According to RPBE on r²SCAN geometries, vacancy-mediated migration of Y in RhSi in Pnma (replacing rhodium, paired with a rhodium vacancy, b the shortest and c the longest axis) (remark: the same calculation in r2SCAN missed its lab check; may not be converged with the cell's size; an upper bound) has a Q at fixed vacancy concentration of 0.82 eV. At the HISS level, the Al-vacancy pair (Al_Hf–Vac_O) in monoclinic HfO2 (3-fold Hf-coordinated O site, mean distance 2.08 Å, total magnetic moment 1 μB for q = 0 and 0 μB for q = -1, metastable configuration for q = -1) (remark: the host also self-traps holes; such values missed their lab check) shows a vertical optical emission energy, defect to valence band, charge -1 before capture of 4.45 eV and an E_opt (vertical), hole photoionization to the valence band from charge 0 of 6.56 eV. At the r2SCAN level, the F-Ge pair (F_O–Ge_Si) in α-quartz O2Si (most stable configuration of each charge state) (remark: the supercell may bias an open shell's anisotropy; not checked against measurements) shows a minimum principal component of the elastic dipole tensor for q = 0 (positive = expansive) of 2.5 eV, an intermediate eigenvalue of the elastic dipole tensor in charge state 0 (positive for lattice expansion) of 4.2 eV and a largest eigenvalue of the defect force-dipole tensor at charge 0 (positive when the defect expands the lattice) of 7.0 eV. According to ωB97M-V/SMD//B3LYP-D4, the aqueous cleavage of the Al-O bond of [Al(OH)3-OSi(OH)3]⁻ (a cluster model of a silicate of Al) by water (extra explicit H2O: 3, medium: pure water, reaction: hydrolysis) (remark: this method missed its lab check; the metal has fewer neighbors than in many solids, so may react far more easily than its film; the metal may hold too few waters; ωB97M-V's barriers on metals are below measured ones; forms with a further bridge, which can be much lower, were left out) has an overall free-energy barrier ΔG‡ (25 °C, largest climb from the reactants or any earlier minimum) of 55.2 kJ mol⁻¹ and a lg(k/s⁻¹) per bond from Eyring theory in pure H2O at 25 °C of 3.1. According to r2SCAN, the O atom (of those within 4 Å) whose 1s level changes most at interstitial H (charge -1) in a-In-Zn-O (cation ratio In:Zn = 2:1) (remark: such values missed their lab check; a learned potential made the glass; some sites may ionize in a larger cell; some sites aren't minima in HSE06; some sites include a lasting rearrangement of the glass; most sites probably have a lower form) has an average of abs(C_Q) for oxygen-17 over the 6 sites where it is bound to 3 In of 4.46 MHz, an average absolute ¹⁷O quadrupole coupling constant C_Q for the 10 sites where O is bonded to 3 In and 1 Zn of 2.66 MHz, an average of abs(C_Q) for oxygen-17 over the 4 sites where it is bound to 4 In of 3.00 MHz and an average absolute ¹⁷O quadrupole coupling constant C_Q for the 3 sites where O is bonded to 1 In and 2 Zn of 4.23 MHz. According to ωB97M-V//ωB97X-D3(BJ), the gas-phase reaction Mo(OH)3F3 + H2O → Mo(OH)4F2 + HF has a κ_Eckart (highest TS, 100 °C) of 1, a κ_Eckart (highest TS, 200 °C) of 1, a κ_Eckart (highest TS, 300 °C) of 1 and a κ_Eckart (highest TS, 400 °C) of 1. At the HSE06 on r²SCAN+rVV10 geometries level, In-Gd co-doped wurtzite AlN with 4.17% In and 4.17% Gd on the cation sites (zero external stress, single Al44In2Gd2N48 SQS cell, concerted ferroelectric switching via layered hexagonal geometry) (remark: 4f levels left out) shows a calculated bandgap (at the transition state) of 3.93 eV. According to LAK on r²SCAN geometries, an O atom (bonded to 1 In, 2 Ga and 1 Zn; 2.91 Å from the defect) at interstitial H (charge -1; as H on metal; nearest metals Ga at 1.6 Å, Zn at 2.4 Å, Ga at 2.8 Å, Zn at 2.9 Å and Ga at 3.0 Å) in amorphous In-Ga-Zn-O (In:Ga:Zn = 1:4:1) (remark: such values missed their lab check; a learned potential made the glass; usually not the lowest form at this charge) has a ¹⁷O quadrupole coupling C_Q (eQV_zz/h) of 3.29 MHz. At the rev-vdW-DF2 level, the CH2OH* → CHOH* + H* step on Al-terminated D0₂₃-ZrAl3(110) (remark: not checked against measurements) shows a ΔE_rxn (species adsorbed separately) of 0.76 eV. According to HSE06, a vanadium dopant on a Zn site in ordered Mg0.5Zn0.5Se in P-4m2 (alloy with an ordered atomic arrangement) (remark: less sure for a partly filled d or f shell; the host's gap may be too narrow; this method missed its lab check) has a (+/0) level relative to the valence band maximum of 1.52 eV and a (+/0) level's depth below the conduction band minimum of 1.42 eV. According to HSE06 on r²SCAN+rVV10 geometries, substitutional Y_Hf defect at the (010) 180° domain wall of Pca2_1 HfO2 (tetragonal pattern maintained, polar layers aligned, +1% biaxial strain orthogonal to the polar axis, defect charge q = -1, located at (0, 0, 0) of the non-polar parent cell, one defect per 53 Å² of wall, oxygen staying within its cation tetrahedron as the wall moves) (remark: not checked against measurements; uncorrected for its images' field, which can attract the wall) has an activation energy for the domain wall to step through the defect (easier direction) of 0.163 eV, an energy barrier for the domain wall to step through the defect in the harder direction of 0.235 eV, an overall migration barrier of the domain wall past the defect in the easier direction of 0.373 eV and an overall DW propagation barrier across the defect site (harder direction) of 0.401 eV. According to r2SCAN, vacancy-mediated migration of Sn in Ni2Si in Pnma (replacing nickel, paired with a nickel vacancy, b the shortest and c the longest axis) (remark: not checked against measurements; an upper bound; activation energies built on it missed their lab check) has an activation energy for migration in the [010] direction of 1.37 eV, an upper estimate of the hopping barrier for two-dimensional migration within the (001) plane of 1.45 eV, an upper bound on the migration barrier for three-dimensional diffusion of 1.51 eV and a highest transition-state energy among the impurity hops, referenced to the ground-state impurity–vacancy complex of 1.08 eV. According to HSE06, the B-vacancy pair (B_Al–Vac_Al) in AlN (charge -1, spin 1, about C1 symmetry, nucleus: N with 1 B at 1.59 Å and 2 Al at 1.94 to 1.95 Å, with the most spin) has a ¹⁴N A-tensor eigenvalue of smallest magnitude of -3.58 MHz, a ¹⁴N HFC principal value Aii (second largest in magnitude) of -3.89 MHz, a largest-magnitude principal value of the ¹⁴N hyperfine tensor of 53.4 MHz and a core contribution to A_iso(¹⁴N) of -19.1 MHz. At the HSE06 level, a Sn dopant on a Hf site (Sn_Hf) in hafnon (HfO4Si) (charge -1, spin 1/2, about D2d symmetry, nucleus: O with 1 Si at 1.61 Å, 1 Hf at 2.17 Å and 1 Sn at 2.20 Å, 2.2 Å from the atom with the most spin, mean of 4 alike) (remark: this charge is never the stable one) shows an atomic p spin population ρp (PAW sphere) of 0.049 electrons. According to r2SCAN, a Sb dopant on an Al site (Sb_Al) in Al2Pt in Fm-3m (remark: not checked against measurements) has a defect formation energy of dissolved Sb, chemical potentials fixed by bulk Sb and bulk Al of 1.02 eV. According to ωB97M-V/SMD//B3LYP-D4, the Si(OSiH3)(OH)F-OSiH3 cluster model of SiO2 at the second transition state of NH3-mediated Si–O bond hydrolysis in water (3 further explicit waters, etchant at 1 mol/L, associative path; at this point: Si-O breaks) has a Wiberg bond index (WBI) for the Si-O bond to the departing group of 0.21, an IAO-derived charge of the silicon center of 1.94 e and an IAO partial charge of the leaving oxygen atom of -1.03 e.